Calculated properties

- Pb2Sn2SSe3 (space group R-3m), neutral Sn vacancy, 32-atom cell, from the pure elements: r2SCAN formation energy E$_f$ 0.88 eV
- Zr$_2$Pd$_3$Te$_{10}$ (space group No. 2), neutral Pd-site vacancy (VPd) (site 1 of 2), pure-element reservoirs, 30-atom supercell: r2SCAN+rVV10 (remark: doubtful: it includes the strain energy of another functional's geometry) formation energy E$_f$ 1.73 eV
- BaTi$_4$O$_6$ (space group No. 123), neutral O-site vacancy (VO) (6-fold site), pure-element reservoirs, 33-atom supercell: r2SCAN formation energy E$_f$ 5.91 eV
- Mo4Cr5 (space group I4/mmm), neutral Cr vacancy (14-fold site), 27-atom cell, Mo-rich: r2SCAN formation energy E$_f$ 2.80 eV
- Mg3AuN (space group Pm-3m), neutral Au-on-Mg antisite, 40-atom cell, from the pure elements: PBEsol (remark: doubtful) formation energy E$_f$ 1.37 eV
- InPb2I5 (space group Fmmm), neutral Pb vacancy (site 2 of 2), 32-atom cell, from the pure elements: r2SCAN+SOC (remark: doubtful: it includes the strain energy of another functional's geometry) formation energy E$_f$ 2.50 eV
- Sc$_2$Pt$_4$AlGe (space group No. 38), neutral Al on the Pt site (AlPt) (next to 1 Al, 2 Ge, 4 Pt and 4 Sc), pure-element reservoirs, 24-atom supercell: rSCAN (remark: doubtful: it includes the strain energy of another functional's geometry) formation energy E$_f$ 1.11 eV
- GaAl2N2P (space group P1), neutral Al vacancy (site 2 of 4), 24-atom cell, from the pure elements: PBEsol formation energy E$_f$ 3.18 eV
- Ca6ZnAl (space group C2/m), neutral Ca vacancy (13-fold site), 32-atom cell, from the pure elements: LDA (remark: doubtful: it includes the strain energy of another functional's geometry) formation energy E$_f$ 1.94 eV
- ordered ZnS$_{0.5}$Se$_{0.25}$Te$_{0.25}$ (space group No. 25), neutral Se-site vacancy (VSe), pure-element reservoirs, 32-atom supercell: LDA (remark: doubtful: it includes the strain energy of another functional's geometry) formation energy E$_f$ 3.72 eV
- YIn$_3$N$_4$ (space group No. 221), neutral N-site vacancy (VN) (next to 6 In), pure-element reservoirs, 32-atom supercell: PBEsol formation energy E$_f$ 1.34 eV
- Ba$_2$UCu$_2$S$_5$ (space group No. 12), neutral Cu on the S site (CuS) (site 1 of 3), pure-element reservoirs, 30-atom supercell: PBEsol formation energy E$_f$ 4.09 eV
- BaSr2Zn (space group P4mm), neutral Ba-on-Sr antisite (12-fold site), 32-atom cell, from the pure elements: HSE06 (remark: doubtful: it includes the strain energy of another functional's geometry) formation energy E$_f$ 0.07 eV
- TiV$_3$O$_6$ (space group No. 160), neutral interstitial C atom (C$_{i}$), pure-element reservoirs, 30-atom supercell: PBEsol (remark: doubtful) formation energy E$_f$ 5.03 eV
- La$_2$PtZn$_3$Ga$_4$ (space group No. 115), neutral Pt-site vacancy (VPt), pure-element reservoirs, 40-atom supercell: optPBE-vdW (remark: doubtful: it includes the strain energy of another functional's geometry) formation energy E$_f$ 2.08 eV
- Mg$_2$SnZnO$_4$ (space group No. 6), neutral O-site vacancy (VO) (next to 1 Mg, 2 Sn and 1 Zn), pure-element reservoirs, 32-atom supercell: HSE06 formation energy E$_f$ 3.99 eV
- PtPd$_3$Cu$_3$ (space group No. 148), neutral Pd-site vacancy (VPd), pure-element reservoirs, 28-atom supercell: HSE06 (remark: doubtful: it includes the strain energy of another functional's geometry) formation energy E$_f$ 1.28 eV
- Pt$_2$Pd$_4$B (space group No. 70), neutral B-site vacancy (VB), pure-element reservoirs, 28-atom supercell: PBEsol formation energy E$_f$ 1.42 eV
- HfSnSi2O8 (space group Cmmm), neutral Hf-on-Si antisite, 24-atom cell, from the pure elements: PBEsol formation energy E$_f$ -1.99 eV
- Hf3FeCo2 (space group P-3m1), neutral Fe-on-Hf antisite (next to 7 Co and 1 Fe), 36-atom cell, from the pure elements: r2SCAN formation energy E$_f$ 1.16 eV
- AgCu2 (space group I4/mmm), neutral Ag vacancy, 27-atom cell, Cu-rich: PET-OMat-S (machine-learned potential) formation energy E$_f$ 1.16 eV
- Ba$_2$HfSe$_4$ (space group No. 11), neutral interstitial Li atom (Li$_{i}$), pure-element reservoirs, 28-atom supercell: PET-OMat-S (machine-learned potential) formation energy E$_f$ -0.85 eV
- wurtzite CdTe (space group P63mc), neutral Te vacancy, 36-atom cell, Te-rich: LDA (remark: doubtful: it includes the strain energy of another functional's geometry) formation energy E$_f$ 2.94 eV
- Ba3GaO5 (space group I4/mcm), neutral Ba vacancy (8-fold site), 36-atom cell, from the pure elements: r2SCAN formation energy E$_f$ 9.25 eV
- PbCdOCl$_2$ (space group No. 14), neutral Cd on the Pb site (CdPb), pure-element reservoirs, 40-atom supercell: r2SCAN+rVV10 (remark: doubtful: it includes the strain energy of another functional's geometry) formation energy E$_f$ 1.25 eV
- Hf$_2$Zr$_2$Al$_3$ (space group No. 65), neutral Hf-site vacancy (VHf), pure-element reservoirs, 28-atom supercell: r2SCAN+SOC (remark: doubtful: it includes the strain energy of another functional's geometry) formation energy E$_f$ 2.54 eV
- LiCd$_2$GaS$_4$ (space group No. 121), neutral Ga-site vacancy (VGa), pure-element reservoirs, 32-atom supercell: r2SCAN formation energy E$_f$ 6.53 eV
- BaAg$_2$Al$_2$ (space group No. 129), neutral Ag-site vacancy (VAg) (4-fold site), pure-element reservoirs, 30-atom supercell: r2SCAN formation energy E$_f$ 0.26 eV
- anhydrous magnesium oxalate (space group No. 14), neutral interstitial Cu atom (Cu$_{i}$), pure-element reservoirs, 28-atom supercell: revTPSS (remark: doubtful: it includes the strain energy of another functional's geometry) formation energy E$_f$ 3.90 eV
- MoPd$_5$ (space group No. 65), neutral Mo-site vacancy (VMo), Mo-rich limit, 36-atom supercell: PET-OMat-S (machine-learned potential) formation energy E$_f$ 1.14 eV
- SrPtIn4 (space group P21/m), neutral In interstitial, 24-atom cell, from the pure elements: PBEsol (remark: doubtful) formation energy E$_f$ 1.62 eV
- Tl$_2$MnSnTe$_4$ (space group No. 121), neutral Sn-site vacancy (VSn), pure-element reservoirs, 32-atom supercell: HSE06 (remark: not the ground state; doubtful: it includes the strain energy of another functional's geometry) formation energy E$_f$ 3.72 eV